DFT results

When the (110) surface plane of L10 FeNi (#123) (film 7.1 angstroms in thickness) is calculated with DFT (PBE), the nearest-neighbor distance averaged over all atoms is 2.473 Å, the slab thickness between the outermost nuclei is 5.314 Å and the smallest interatomic separation is 2.465 Å.
We ran DFT (PBEsol) on the (001) surface of orthorhombic PtSi (Pnma) (8.9 Å film) and found that its nearest-neighbor distance averaged over all atoms is 2.399 Å, its slab thickness between the outermost nuclei is 7.848 Å and its smallest interatomic separation is 2.373 Å.
When the (100) surface plane of monoclinic Ti4ZrHfN6 (#12) (film 13.8 angstroms in thickness) is calculated with DFT (PBEsol), the nearest-neighbor distance averaged over all atoms is 2.093 Å, the slab thickness between the outermost nuclei is 12.19 Å and the smallest interatomic separation is 2.002 Å.
We ran DFT (PBE) on a (11-20) slab of AlBN2 (thickness ~7 Å, As replacing the outermost N atoms) and found that its nearest-neighbor distance averaged over all atoms is 1.665 Å, its thickness d from the bottommost to the topmost atom is 7.732 Å and its nearest-neighbor distance between a substituted site and the rest of the film is 2.113 Å.
When the (001) surface plane of orthorhombic PtHfSi (#62) (film 11.3 angstroms in thickness) is calculated with DFT (PBE), the nearest-neighbor distance averaged over all atoms is 2.562 Å, the slab thickness between the outermost nuclei is 9.932 Å and the smallest interatomic separation is 2.446 Å.
When a 2D sheet of ordered InTe0.5S0.5 is calculated with DFT (r2SCAN), the nearest-neighbor distance averaged over all atoms is 2.636 Å, the thickness d from the bottommost to the topmost atom is 5.892 Å, the a-axis length is 4.118 Å, the unit-cell edge length b is 21.19 Å and the average distance between S and its 3 nearest neighbours is 2.558 Å.
When the (110) surface plane of monoclinic MnTi2Ca2O8 (#12) (film 5.2 angstroms in thickness) is calculated with DFT (PBEsol), the nearest-neighbor distance averaged over all atoms is 1.899 Å, the slab thickness between the outermost nuclei is 4.006 Å and the smallest interatomic separation is 1.726 Å.
When the (010) surface plane of orthorhombic Al2Ni2CoTi (#38) (film 4.0 angstroms in thickness) is calculated with DFT (r2SCAN), the nearest-neighbor distance averaged over all atoms is 2.275 Å, the slab thickness between the outermost nuclei is 2.774 Å and the smallest interatomic separation is 2.157 Å.
We ran DFT (PBEsol) on the (100) surface plane of monoclinic WNbSi4 (#12) (film 12.0 angstroms in thickness) and found that its nearest-neighbor distance averaged over all atoms is 2.568 Å, its slab thickness between the outermost nuclei is 10.38 Å and its smallest interatomic separation is 2.525 Å.
We ran DFT (PBEsol) on a (100) slab of ordered Sn0.5Ge0.5 (thickness ~11 Å, Si replacing the outermost Sn atoms) and found that its nearest-neighbor distance averaged over all atoms is 2.653 Å, its thickness d from the bottommost to the topmost atom is 7.739 Å and its nearest-neighbor distance between a substituted site and the rest of the film is 2.459 Å.
We ran DFT (PBE) on the (010) surface plane of beta-tungsten diphosphide (film 11.2 angstroms in thickness) and found that its nearest-neighbor distance averaged over all atoms is 2.291 Å, its slab thickness between the outermost nuclei is 10.22 Å and its smallest interatomic separation is 2.156 Å.
When the (11-20) surface plane of trigonal ordered Mg0.5Zn0.5O (#156) (film 9.9 angstroms in thickness) is calculated with DFT (PBE), the nearest-neighbor distance averaged over all atoms is 1.949 Å, the slab thickness between the outermost nuclei is 8.318 Å and the smallest interatomic separation is 1.888 Å.
When the (001) surface plane of marcasite chromium diantimonide (film 7.8 angstroms in thickness) is calculated with DFT (PBEsol) (remark: not the ground state), the nearest-neighbor distance averaged over all atoms is 2.639 Å, the slab thickness between the outermost nuclei is 6.307 Å and the smallest interatomic separation is 2.630 Å.
When the (100) surface plane of monoclinic MoW2Si6 (#12) (film 15.7 angstroms in thickness) is calculated with DFT (PBE), the nearest-neighbor distance averaged over all atoms is 2.581 Å, the slab thickness between the outermost nuclei is 14.29 Å and the smallest interatomic separation is 2.533 Å.
We ran PBE+D3(BJ) on a 2D sheet of monoclinic GaIn5Se5S (#8) (2-layer slab) and found that its nearest-neighbor distance averaged over all atoms is 2.580 Å, its thickness d from the bottommost to the topmost atom is 13.77 Å and its average layer-to-layer distance is 8.268 Å.
When the (110) surface plane of titanium dioxide(B) (#12) (film 7.1 angstroms in thickness) is calculated with DFT (PBEsol), the nearest-neighbor distance averaged over all atoms is 1.819 Å, the slab thickness between the outermost nuclei is 6.289 Å and the smallest interatomic separation is 1.754 Å.
When the (001) surface plane of orthorhombic CsI3 (cesium triiodide) (#62) (film 10.5 angstroms in thickness) is calculated with DFT (r2SCAN), the nearest-neighbor distance averaged over all atoms is 3.152 Å, the slab thickness between the outermost nuclei is 10.03 Å and the smallest interatomic separation is 2.825 Å.
When the (100) surface plane of orthorhombic NiPdSi2 (#31) (film 8.5 angstroms in thickness) is calculated with DFT (PBEsol), the nearest-neighbor distance averaged over all atoms is 2.293 Å, the slab thickness between the outermost nuclei is 6.698 Å and the smallest interatomic separation is 2.209 Å.
We ran DFT (r2SCAN) on the (10-10) surface of Cd2SSe (P63mc) (3.7 Å film) and found that its nearest-neighbor distance averaged over all atoms is 2.491 Å, its slab thickness between the outermost nuclei is 2.868 Å and its smallest interatomic separation is 2.455 Å.
When a 2D sheet of Si7C is calculated with DFT (PBEsol), the nearest-neighbor distance averaged over all atoms is 2.014 Å, the thickness d from the bottommost to the topmost atom is 0.000 Å, the a-axis length is 7.356 Å, the average distance between C and its 3 nearest neighbours is 1.854 Å and the average distance between Si and its 3 nearest neighbours is 2.172 Å.
When the (100) surface of SrCu2S2 (I4/mmm) (11.2 Å film) is calculated with DFT (PBEsol), the nearest-neighbor distance averaged over all atoms is 2.387 Å, the slab thickness between the outermost nuclei is 9.868 Å and the smallest interatomic separation is 2.216 Å.
When the (010) surface plane of orthorhombic ordered Hf0.75Zr0.25O2 (#71) (film 6.9 angstroms in thickness) is calculated with DFT (PBE), the nearest-neighbor distance averaged over all atoms is 1.996 Å, the slab thickness between the outermost nuclei is 6.370 Å and the smallest interatomic separation is 1.919 Å.
When the (111) surface plane of cubic Cu2Ni (#225) (film 9.5 angstroms in thickness) is calculated with DFT (PBE), the nearest-neighbor distance averaged over all atoms is 2.350 Å, the slab thickness between the outermost nuclei is 7.429 Å and the smallest interatomic separation is 2.295 Å.
We ran DFT (PBE) on a (11-20) slab of MoP (molybdenum phosphide) (thickness ~10 Å, N replacing the outermost P atoms) and found that its nearest-neighbor distance averaged over all atoms is 2.265 Å, its thickness d from the bottommost to the topmost atom is 7.448 Å and its nearest-neighbor distance between a substituted site and the rest of the film is 1.974 Å.